First-principles data

Crystal & Symmetry & Theory & Result \\
\hline
NiAs-type CoSe & - & r2SCAN meta-GGA & largest atomic moment 1.54 μB; magnetisation 0.53 T; size of the spin polarisation at Fermi level 6 %; lead of parallel spins over the best other order 13 meV per magnetic atom \\
Al2IrO6 & P-31m & r2SCAN meta-GGA & net moment 0.00 μB per atom \\
Cu$_{2}$MgHfTe$_{4}$ & Cmm2, orthorhombic & HSEsol & energy of formation -0.62 eV per atom \\
Rb$_{3}$NaPd$_{2}$H$_{4}$ & P2$_{1}$/m, monoclinic & r2SCAN meta-GGA & electronic permittivity by r2SCAN 5.48 \\
MgTa2B6 & P6/mmm & DFT (PBE) & density 8.87 g/cm³; energy above competing phases -57 meV/atom; cohesive energy 6.68 eV/atom; states at Fermi level 0.26 per eV per atom \\
CaCo(TeO$_{3}$)$_{2}$ & P2$_{1}$/c, monoclinic & PBE+U & energy of formation -1.75 eV per atom \\
ZrZnBi & P4/nmm, tetragonal & r2SCAN meta-GGA & density 8.81 g/cm³; energy above competing phases 259 meV/atom; cohesive energy 3.26 eV/atom; states at Fermi level 0.80 per eV per atom \\
NdHO & P$\bar{6}$2m, hexagonal & r2SCAN meta-GGA & density 7.34 g/cm³; energy above competing phases -62 meV/atom \\